DFT results

When K5CoPoO2 (P4/mmm) is calculated with r2SCAN+rVV10, the T_CW is -22 K. We ran r2SCAN+rVV10 on Sr2SbO2Te2 (C2/m, #12) and found that its ħω_p is 2.09 eV, its r.m.s. Fermi speed is 4.73 ×10⁵ m/s, its electrical resistivity times electron MFP is 54.1 ×10⁻¹⁶ Ω m², its minimum plasma frequency is 0.43 eV, its ω_p,max is 3.26 eV and its ρλ product along the best axis is 22.6 ×10⁻¹⁶ Ω m².